Simulation summary

* SiHF3* → SiHF2* + F* on the Si-terminated NbSi2(10-12) surface: harmonic transition-state theory on optB88-vdW//rev-vdW-DF2 (remark: the same calculation in rev-vdW-DF2 missed its lab check on barriers) decadic logarithm of the forward rate coefficient in s⁻¹ at 200 °C 8.1, decadic logarithm of the forward rate coefficient in s⁻¹ at 300 °C 8.7, decadic logarithm of the forward rate coefficient in s⁻¹ at 400 °C 9.1, log10 of the backward rate constant in site⁻¹ s⁻¹ at 300 °C and unit coverages 8.7, log10 of the reactive sticking probability at 300 °C -4.1
* Mo(110) surface reaction step MoO2Br2(s) + AlH3(s) → AlH3Br(s) + MoO2Br(s), with (s) denoting an adsorbed surface species: harmonic transition-state theory on optB88-vdW//rev-vdW-DF2 (remark: the same calculation in rev-vdW-DF2 missed its lab check on barriers; the path may rise further; only an estimate, as no saddle converged) log₁₀(k1/s⁻¹), forward step, per site with θ = 1 for each adsorbed reactant, T = 200 °C 3.5, log₁₀(k1/s⁻¹), forward step, per site with θ = 1 for each adsorbed reactant, T = 300 °C 5.0, log₁₀(k1/s⁻¹), forward step, per site with θ = 1 for each adsorbed reactant, T = 400 °C 6.1
* reaction Ru(C2H5)Cp(CO)* → RuCp(CO)* + C2H5* on Ru(10-11): harmonic transition-state theory on r²SCAN+rVV10//rev-vdW-DF2 (remark: the same calculation in rev-vdW-DF2 missed its lab check on barriers; a bond is so stretched that an adsorbate may be little more than its pieces; the barrier may be far too high, as the path may not begin at the reactant's lowest pose; the path may not begin at the reactant's pose) decadic logarithm of the forward rate coefficient in s⁻¹ at 200 °C 1.5, decadic logarithm of the forward rate coefficient in s⁻¹ at 300 °C 3.3, decadic logarithm of the forward rate coefficient in s⁻¹ at 400 °C 4.6
* reaction SiCl* → Cl* + Si* on Si-terminated TiSi(210) (axes b < c < a): harmonic transition-state theory on RPBE//rev-vdW-DF2 decadic logarithm of the forward rate coefficient in s⁻¹ at 200 °C 11.2, decadic logarithm of the forward rate coefficient in s⁻¹ at 300 °C 11.5, decadic logarithm of the forward rate coefficient in s⁻¹ at 400 °C 11.7, log10 of the backward rate constant in site⁻¹ s⁻¹ at 300 °C and unit coverages 8.1